InSnSbS5 [Pnma, #62], spin polarisation off by r2SCAN+rVV10 => volume 25 Å³ per atom
CaVO2 [R-3m, #166] by r2SCAN => volume 11 Å³ per atom
Zr5Al2SiN [I4/mcm, #140] by r2SCAN => volume 19 Å³ per atom
Tl4RaSe7 [Pmn21, #31] by r2SCAN => volume 32 Å³ per atom